surface formed when 1.7 Cl atoms per nm² are added to clean Si(100) with p(2×2) dimer buckling, recoil ejection of SiCl from the surface, one run with SiCl recoiling as a unit at an initial 9.227 eV along the outward normal, bound to the surface by 3 Si–Si bonds, its Si starting 1.93 Å below the uppermost atom, 1.18 nm² supercell at 0 K
functional: r2SCAN molecular dynamics
normal component of the SiCl kinetic energy after 9.84 fs: 8.28 eV
normal component of the SiCl kinetic energy after 20.49 fs: 6.23 eV
normal component of the SiCl kinetic energy after 34.32 fs: 3.99 eV
normal component of the SiCl kinetic energy after 50.8 fs: 2.78 eV
normal component of the SiCl kinetic energy after 68.78 fs: 1.90 eV
normal component of the SiCl kinetic energy after 90.39 fs: 1.17 eV

ordered PbZr₀.₅Ti₀.₅O₃ in R3m, Ni in an interstitial position
functional: DD-RSH-CAM
remark: a lower state may be missing; a further charge may be stable; this method missed its lab check
upper limit of the stable charge-state range: 4 e
lowest stable defect charge state: 0.00 e